Task: estimate the r2SCAN result for the intermetallic Nb8Co (100) surface (space group I4/mmm, No. 139) (4.8 Å thick).
Answer: near-Fermi-level density of states (DOS, window half-width ≈ 0.2 eV) 0.835 states/eV per atom, spin polarisation of the electronic states near the Fermi level 1.26 % and highest spin moment of any atom 1.719 μ_B

Q: What does r2SCAN give for the (100) surface of SrPtAgGa2 (space group P4/nmm) (8.8 Å film) (remark: doubtful)?
A: The near-Fermi-level density of states (DOS, window half-width ≈ 0.2 eV) is 0.520 states/eV per atom.